DFT results

According to r²SCAN, Bi substituting for Ga in B2 CoGa (space group Pm-3m) (1 in 16) has a density of states within about 0.4 eV of the Fermi level of 0.462 states/eV per atom, a spin polarisation near the Fermi level of 14.16 %, a net spin moment of the cell of 8.739 μB and a largest spin moment on one atom of 0.804 μB. At the DFT-LDA level, AuPd3Te8 (space group #12) shows a density of states within about 0.4 eV of the Fermi level of 0.515 states/eV per atom.